Calculated properties

GaCsSbH (#156) by r²SCAN (remark: without LO-TO splitting) → highest-frequency Γ mode without LO–TO splitting 1632 cm⁻¹